Within PBEsol on HSE06 geometries, a substitutional Co dopant (Co_Ge) in α-germanium (at the measured lattice, charge -1, spin 1, about C3v symmetry, nucleus: Ge with 4 Ge at 2.44 to 2.46 Å, 3.99 Å from the atom with the most spin, mean of 3 alike) (remark: a mean over unlike nuclei or directions; sensitive to the k-mesh) is found to have an atomic spin population (Voronoi partitioning) of 0.001 electrons.
An ordered monolayer of the phosphonic acid C12H11O3P (R-PO(OH)2 → RPO3H* + ½ H2, R = biphenyl-4-yl) on pristine Co(0001) (3.17 molecules/nm², 1 per cell) was studied in optB88-vdW on rev-vdW-DF2 geometries (remark: not checked against measurements; noisy by about 0.05 eV), where its work function of the bare surface equals 5.23 eV.
Within r2SCAN, an O atom (bonded to 1 In and 3 Zn; to 2 In and 2 Zn without the defect; 3.31 Å from the defect) at an O vacancy (charge 0; the missing O was bonded to 1 In and 3 Zn; nearest metals Zn at 1.7 Å, Zn at 1.9 Å, Zn at 2.0 Å, In at 2.6 Å and Zn at 3.1 Å) in amorphous In-Zn mixed oxide with a molar In-to-Zn ratio of 1:5 (remark: such values missed their lab check; a learned potential made the glass; it may ionize in a larger cell) is found to have a ¹⁷O C_Q of 1.74 MHz and an electric-field-gradient (EFG) asymmetry η of 0.68.
Within PBE0-D3(BJ)//ωB97X-D3(BJ), the gas-phase dissociative electron attachment e⁻ + FeCpEt(CO)2 → FeEt(CO)2 + Cp⁻ (remark: not checked against measurements) is found to have a thermochemical threshold Eth(0 K) of 1.29 eV.
Within RPBE//rev-vdW-DF2, Al(CH3)3* → Al(CH3)2* + CH3* on RuAl(100) with Al termination and a PF3 precoverage of 1.9 per nm² (A = 1.07 nm²) (remark: an adsorbed state may be short-lived) is found to have an activation energy from the adsorbed reactant of 0.69 eV.
the reactant complex of the gas-phase reaction Mo(cyclo[CH2CHCHCHCHCHCH])(CO)2 + Si(OH)3(Si(OH)3) → Mo(cyclo[CH2CHCHCHCHCHCH])(Si(OH)3)2(CO)2 (singlet; second reactant: a molecular model of an oxygen vacancy, which is an Si-Si bond; surface modeled: silica) was studied in PBE0-D3(BJ)//ωB97X-D3(BJ) (remark: not checked against measurements), where its enthalpy relative to the separated reactants at 298 K equals -110.2 kJ/mol.
interstitial B at the (114)[1-10] symmetric tilt grain boundary in C11b MoSi2 (one solute atom per 0.81 nm²) was studied in r2SCAN (remark: not checked against measurements), where its segregation energy of the most favorable segregation site, with respect to an interstitial site in bulk MoSi2 (negative for binding) equals -1.37 eV.
AlN(0001) at 3 F per 4 top-layer Al, in which 1.0 N atoms per nm² have each been replaced by 3 F (cell area 1.00 nm²) was studied in r2SCAN+rVV10 (remark: a rebuilt layer, which a real surface needn't reach; the polar slab has an unscreened field), where its VBM of the upper half of the slab vs. vacuum equals -8.80 eV and its LUMO level of the upper half of the slab relative to vacuum equals -3.82 eV.
Co_6 cluster on the bare (0001) surface of hexagonal La2O3 (most stable cluster geometry obtained, surface reaction not included) was studied in r2SCAN+rVV10 (remark: this method missed its lab check), where its binding energy per atom relative to isolated adatoms (positive = bound) equals 1.41 eV, its dissociation energy for loss of one atom as an isolated adatom equals 1.87 eV, its cohesive energy per atom of the adsorbed cluster, including its bonding to the surface, vs. free atoms (positive = bound) equals 3.18 eV, its splitting energy into 4-atom + 2-atom adsorbed clusters equals 2.27 eV and its splitting energy into 3-atom + 3-atom adsorbed clusters equals 1.80 eV.
Within DD-PBE0 on HSE06 geometries, the C-Hf pair (C_O–Hf_Al) in sapphire (alumina) (charge 0, spin 1/2, about C1 symmetry, nucleus: Al with 5 O at 1.83 to 2.09 Å and 1 C at 1.94 Å, 1.94 Å from the atom with the most spin) (remark: the isotropic part lacks core polarization) is found to have an a_iso(²⁷Al) of -26.0 MHz and a ²⁷Al anisotropic hyperfine constant b (A∥ = a + 2b) of 2.72 MHz.
Within r2SCAN, In-on-Si substitutional defect near the amorphous SiO2/amorphous InGaZnO4 heterointerface (1.4 Å into the amorphous SiO2 from interface 1, at a site bonded to 4 O, Fermi level at the VBM of amorphous InGaZnO4, against tetragonal In and Si) (remark: one site in one model; not checked against measurements) is found to have a defect formation energy in charge state 0 of 7.12 eV and a defect formation energy in charge state -1 of 7.12 eV.
an unsupported 16-cation-layer (101) slab cleaved from ferroelectric o-Hf0.5Zr0.5O2 (Pca21) (Ps along c, interleaved Hf and Zr atomic layers, nothing adsorbed) was studied in one-shot HSE06 on r2SCAN+rVV10 orbitals and geometries (remark: this method missed its lab check; it may have no barrier to the lower form; only metastable; the k-mesh can miss a band edge), where its ionisation energy I from bulk Ev at the surface with positive bound charge equals 5.12 eV and its E_vac − E_VBM(bulk) at the negative polar surface equals 9.12 eV.
Ti diffusion along the Σ3(111)[1-10] symmetric tilt GB in fcc Al was studied in r2SCAN (remark: this method missed its lab check), where its Ea along [1-10], with any defect formation energy included equals 2.27 eV, its Ea along [11-2], with any defect formation energy included equals 2.27 eV, its activation energy difference relative to bulk diffusion, along the easiest direction equals -0.05 eV and its segregation-corrected activation energy difference, Qgb + E_seg − Q_bulk (easiest direction) equals -0.06 eV.
the decomposition of surface-bound RhF6 to surface-bound RhF5 and F on Rh(111) with 23.8 coadsorbed B atoms per nm² (A = 1.01 nm²) was studied in optB88-vdW//rev-vdW-DF2 (remark: the same calculation in rev-vdW-DF2 missed its lab check on clean surfaces' barriers; the layer has a lower arrangement that the search missed; the surface itself rearranges; counts from the reactant's rearranged layer; it binds differently on the clean surface), where its ETS(covered) − ETS(clean), both relative to the gas phase equals -3.40 eV.
Within HSE06 on r2SCAN geometries, an O atom (bonded to 1 In and 2 Ga; 3.67 Å from the defect) at an O vacancy holding one H (charge +1; as H on metal; the missing O was bonded to 1 In and 2 Ga; nearest metals Ga at 1.6 Å, In at 2.3 Å, Ga at 2.7 Å, Ga at 2.9 Å and Ga at 3.2 Å) in amorphous In-Ga oxide (In:Ga = 1:5) (remark: such values missed their lab check; a learned potential made the glass; includes a lasting rearrangement of the glass) is found to have a ¹⁷O C_Q of 6.83 MHz.
Within r2SCAN, an extra Ag atom in amorphous SiOₓ with x = 1.5 (charge -1, Fermi level at mid-gap, mean over cells' lowest sites) (remark: not checked against measurements; the glass is a bond-switching model) is found to have an incorporation energy with respect to bulk Ag of 2.74 eV and a formation energy with μ_Ag set to the energy of an isolated Ag atom of -0.14 eV.